Within DFT-r2SCAN, CuCd2InSe4 (space group Cm) (-1% biaxial strain in the (010) plane) (remark: without LO-TO splitting) is found to have a maximum zone-center phonon frequency (no LO-TO splitting) of 208 1/cm.